{"compound": "Cr4NbTi", "space_group": "F-43m", "method": "r²SCAN", "incompressibility [GPa]": 228}
{"compound": "Tb2SmLi3S6", "space_group": "C2/m", "method": "HSE", "remark": "4f levels left out", "theoretical minimum direct band gap [eV]": 3.26}
{"compound": "NiLa5Ge3", "space_group": "P63/mcm", "method": "r²SCAN", "ε_2 at 0.5 eV excluding the intraband (Drude) term": 31, "ε_2 at 0.75 eV excluding the intraband (Drude) term": 34, "ε_2 at 1 eV excluding the intraband (Drude) term": 31, "ε_2 at 1.25 eV excluding the intraband (Drude) term": 22, "ε_2 at 1.5 eV excluding the intraband (Drude) term": 21, "ε_2 at 2 eV excluding the intraband (Drude) term": 18}
{"compound": "Cu5Pt6", "space_group": "P1", "method": "r²SCAN", "enthalpy of formation [eV per atom]": -0.13}
{"compound": "IrBa2SbN", "space_group": "P4/mmm", "method": "r2SCAN+rVV10", "Ba 5d partial density of states at the Fermi level per eV per Ba atom": 0.11, "Ir 5d partial density of states at the Fermi level per eV per Ir atom": 0.48, "Sb 5s partial density of states at the Fermi level per eV per Sb atom": 0.014, "Sb 5p partial density of states at the Fermi level per eV per Sb atom": 0.46, "N 2p partial density of states at the Fermi level per eV per N atom": 0.24}
{"compound": "Ga2Ag2Mg", "space_group": "R-3m", "method": "r²SCAN", "worst-axis resistivity scaling figure of merit ρ_0 × λ [×10⁻¹⁶ Ω m²]": 11.9}
{"compound": "Ca2FeRhO6", "space_group": "P21/c", "method": "r2SCAN+U", "Fe 3d PDOS per atom integrated over occupied states": 5.7, "normalized first moment of the occupied Fe 3d projected density of states about E_F [eV]": -6.04, "Rh 4d PDOS per atom integrated over occupied states": 6.7, "normalized first moment of the occupied Rh 4d projected density of states about E_F [eV]": -4.22, "O 2p PDOS per atom integrated over occupied states": 5.1, "normalized first moment of the occupied O 2p projected density of states about E_F [eV]": -3.03}
{"compound": "Al8Fe9Hf2", "space_group": "R-3m", "method": "r²SCAN", "electronic density of states N(E_F) with SO coupling [per eV per atom]": 0.36, "E_coh with spin-orbit coupling [eV per atom]": 4.65}
{"compound": "Pd4NbTi5", "space_group": "P4/mmm", "method": "r²SCAN", "enthalpy of formation [eV per atom]": -0.41}
{"compound": "lithium ammonium sulfate", "space_group": "Pna21", "method": "r²SCAN", "conduction-band effective mass [m0]": 0.60}
{"compound": "In4AgPt2", "space_group": "R-3m", "method": "r²SCAN", "shear modulus of elasticity [GPa]": 19.8, "Young's modulus [GPa]": 55.0, "Poisson's coefficient ν": 0.39, "density ρ [g/cm³]": 10.3, "K [GPa]": 82.2, "A_U": 0.81}
{"compound": "ZnCoO5P", "space_group": "P-1", "method": "r2SCAN+U", "T_MFA [K]": 671, "Θ_CW [K]": -677, "total magnon bandwidth W_mag [meV]": 87, "spin-wave velocity v_sw (maximum) [km/s]": 45}